Calculations on IrPt2B2 (C2/m) with DFT-PBEsol yield a density of states within about 0.2 eV of the Fermi level of 0.318 states/eV per atom.
With DFT-PBEsol, we obtain for Ge substituting for Ta in Ba2BiTaO6 (R-3) (1 in 4) a largest spin moment on one atom of 0.048 μB.
Calculations on a (100)-oriented MnTlLi2Br6 surface (P-1) (20.8 Å film) with DFT (LDA) yield a largest spin moment on one atom of 3.719 μB.
Calculations on a (10-10)-oriented Zn2AgAu2Sr surface (P-3m1) (11.6 Å film) with optB88-vdW (remark: doubtful) yield a density of states within about 0.2 eV of the Fermi level of 0.416 states/eV per atom.